[PBEsol] NiNbGe2 (space group P4/nmm): lattice constant a = 3.652 Å, lattice constant c = 8.734 Å
[PET-OMAD-S+D3(BJ) (machine-learned potential)] Sr4SeSI4 (space group C2/m): shear modulus (Hill average) = 12.54 GPa, Young's modulus (Hill average) = 32.14 GPa, highest zone-centre vibration of the computed cell = 205.6 cm⁻¹, energy of mixing from Sr2SI2 and Sr2SeI2 in the P-3m1 structure = 1.859 meV/atom, Poisson's ratio (Hill average) = 0.281
[PBEsol] ScCoPt2 (space group P4/mmm): density of states within about 0.4 eV of the Fermi level = 0.900 states/eV per atom, spin polarisation near the Fermi level = -60.11 %, shear modulus (Hill average) = 101.1 GPa, Young's modulus (Hill average) = 260.2 GPa, largest spin moment on one atom = 1.500 μB, Poisson's ratio (Hill average) = 0.287
[HSE06] (100) Mn4Co3Ni surface (space group I4/mmm), 8.0 Å film (remark: doubtful: it includes the strain energy of another functional's geometry): surface energy = 1.32 J/m2
[r2SCAN] LiNb3O8 (space group P1), neutral missing O atom (site 4 of 8), 36-atom cell: mean outward shift of the defect site's first shell of neighbours = 0.286 Å, largest shift of a host atom = 0.861 Å
[HSE12s] (311) BaB6 surface (space group Pm-3m), 3.8 Å film (remark: doubtful: the gap is so narrow that the bands may be crossed or inverted): calculated band gap = 0.11 eV
[r2SCAN] (101) Sc2S surface (space group P4/nmm), 10.1 Å film: mean distance to the nearest neighbour = 2.511 Å, distance between the film's outermost nuclei = 9.103 Å, shortest distance between two atoms = 2.488 Å
[DD-r2SCANH] WSeO6 (space group R-3): calculated band gap = 2.84 eV
[rMS-RPBEl] YTi2Al4 (space group I4/mmm): density of states within about 0.2 eV of the Fermi level = 0.920 states/eV per atom
[SevenNet-l3i5 (machine-learned potential)] (110) Ti4Fe5Al surface (space group P4/mmm), 6.2 Å film: surface energy = 1.75 J/m2
[r2SCAN+SOC] (010) Ba5Ca surface (space group Amm2), 4.3 Å film: work function = 2.28 eV
[PBEsol] Ag3SF2 (space group C2/m), P substituting for S, 1 in 5: substitution energy = 0.19 eV
[PBEsol] L12 ZrAl3, vanadium dopant on a Zr site, 1 in 8 (remark: doubtful): substitution energy = 1.70 eV
[MACE-MPA-0 (machine-learned potential)] (110) NaPbIrH6 surface (space group F-43m), 5.2 Å film: surface energy = 0.19 J/m2
[PBEsol] ordered Hf0.5Ti3.5CN (space group Pmm2), neutral missing Ti atom (site 2 of 5), 36-atom cell: density of states within about 0.4 eV of the Fermi level = 0.671 states/eV per atom
[HSE06+D3(BJ)] Pt3Se4Te2 (space group Cm): density of states within about 0.2 eV of the Fermi level = 0.199 states/eV per atom
[HSE12] (110) Ba2PoMnO6 surface (space group Fm-3m), 8.7 Å film (remark: not the ground state): magnetic moment = 0.30 μB/atom
[PBEsol] Al3PAs2 (space group I-4m2), Zn dopant on an Al site (next to 2 As and 2 P), 1 in 15: substitution energy = 1.38 eV
[r2SCAN+D3(BJ)-ATM] (110) ordered Sr0.5Ca0.5O surface (space group P4/mmm), 17.4 Å film: surface energy = 0.75 J/m2
[vdW-DF3-opt1] (101) Y2ScGe2 surface (space group P4/mbm), 9.1 Å film: work function = 3.46 eV
[r2SCAN] Ca3NiIn3Ge2 (space group P-62m): calculated band gap = 0.00 eV
[r2SCAN] Ta5Sn (space group Cmmm), (010) surface, 6.8 Å film: calculated band gap = 0.00 eV
[PBEsol] TiMnCrO6 (space group P312) (remark: not the ground state): formation energy = -2.24 eV/atom
[HSE06] LaZrGe (space group I4/mmm), neutral Zr vacancy, 30-atom cell, from the pure elements (remark: doubtful: it includes the strain energy of another functional's geometry): formation energy = 1.26 eV